HSE06 predicts that the (100) surface of LaZnNiGe<sub>2</sub> (#119) (4.1-Å-thick slab) has a theoretical band gap of 0.00 eV.